Simulation summary

1. Ti at the Σ17 (410)[001] symmetric tilt grain boundary in fcc Cu, substituting on the most open Cu site, one solute atom per 0.79 nm²: r2SCAN meta-GGA (remark: this method missed its lab check) solute segregation energy, referenced to a substitutional site in bulk Cu (negative values favour segregation) -0.84 eV